Computed values

clean (100) facet of the cubic polymorph of TaN (distorted structure), surface Ta atom (bonded to 5 N, and to Cl of the adsorbate; 0.7 Å below the adsorbate-free surface's top heavy atom; one of 2 alike) beside intact adsorbed MoO2Cl2, adsorption density 0.65 nm⁻²
functional: r2SCAN on r2SCAN+rVV10 geometries
remark: the thin slab distorts; the surface is metastable, as it has a lower form
Bader effective charge of tantalum in the ground state: 1.98 e
Bader charge on core-ionised Ta, counting the hole's positive charge: 1.49 e